Calculated properties

According to HSE06 + spin-orbit coupling, Tl2ZrS3 (P21/m) has a undoped Seebeck coefficient (600 K) of 267 μV/K. At the HSE06 + spin-orbit coupling level, BaCu2S2 (I4/mmm) shows a undoped Seebeck coefficient (900 K) of -484 μV/K. At the r2SCAN + spin-orbit coupling level, SrPt4P6 (C2/c) (remark: The undoped crystal's own electrons and holes change the coefficient by 10 μV/K or more up to 10¹⁸ per cm³ at 600 K and up to 10¹⁹ at 900 K, and the second set's often at heavier doping and lower temperature too. Those values, of which some even have their sign reversed, hang on the gap, and on giving electrons and holes the same relaxation time. r2SCAN usually makes a gap too narrow. HSE06 gives these bands a gap of 0.84 eV) shows a undoped Seebeck coefficient (third, 900 K) of -6 μV/K. According to r2SCAN + spin-orbit coupling, ScNiSi3 (Cmmm) (remark: The undoped crystal's own electrons and holes change the coefficient by 10 μV/K or more up to 10²¹ per cm³ at 300 K, up to 10²¹ at 600 K and up to 10²¹ at 900 K, and the second set's often at heavier doping and lower temperature too. Those values hang on the overlap, and on giving electrons and holes the same relaxation time) has a undoped Seebeck coefficient (c, 300 K) of 1 μV/K and a undoped Seebeck coefficient (c, 600 K) of 4 μV/K. According to HSE06 + spin-orbit coupling, TiFeCoGa (F-43m) has a undoped Seebeck coefficient (600 K) of 335 μV/K and a undoped Seebeck coefficient (900 K) of 259 μV/K. According to HSE06 + spin-orbit coupling, Bi2O2S (Pnnm) has a undoped Seebeck coefficient (600 K) of -623 μV/K. According to r2SCAN + spin-orbit coupling, 3R-GaSe has a undoped Seebeck coefficient (600 K) of -200 μV/K. At the r2SCAN + spin-orbit coupling level, Sr2ZnHfS5 (Cmc21) shows a undoped Seebeck coefficient (600 K) of -519 μV/K. At the HSE06 + spin-orbit coupling level, Sr6GaN5 (P63/mcm) shows a undoped Seebeck coefficient (a, 600 K) of -883 μV/K and a undoped Seebeck coefficient (c, 600 K) of -921 μV/K. According to r2SCAN + spin-orbit coupling, CaBi2 (Cmcm) (remark: The undoped crystal's own electrons and holes change the coefficient by 10 μV/K or more up to 10²¹ per cm³ at 300 K, up to 10²¹ at 600 K and up to 10²¹ at 900 K, and the second set's often at heavier doping and lower temperature too. Those values, of which some even have their sign reversed, hang on the overlap, and on giving electrons and holes the same relaxation time. r2SCAN can close a real gap) has a undoped Seebeck coefficient (b, 300 K) of 13 μV/K. According to HSE06 + spin-orbit coupling, Sn2O(CN2) (Pccn) has a undoped Seebeck coefficient (a, 900 K) of -158 μV/K and a undoped Seebeck coefficient (b, 900 K) of -136 μV/K. At the r2SCAN + spin-orbit coupling level, Ba6TeSe2S3 (C2/m) shows a undoped Seebeck coefficient (best conducting, 900 K) of -274 μV/K. At the HSE06 + spin-orbit coupling level, Ti3Pt4Sb4 (I-42m) shows a undoped Seebeck coefficient (600 K) of 174 μV/K and a undoped Seebeck coefficient (900 K) of 108 μV/K. According to HSE06 + spin-orbit coupling, TeSe (P1) has a undoped Seebeck coefficient (600 K) of -33 μV/K. At the HSE06 + spin-orbit coupling level, hexagonal-diamond Ge (P63/mmc) shows a undoped Seebeck coefficient (a, 300 K) of -229 μV/K, a undoped Seebeck coefficient (a, 600 K) of -214 μV/K, a undoped Seebeck coefficient (a, 900 K) of -191 μV/K and a undoped Seebeck coefficient (c, 300 K) of 228 μV/K. At the HSE06 + spin-orbit coupling level, CaCuScTe3 (P21/m) shows a undoped Seebeck coefficient (third, 300 K) of 680 μV/K.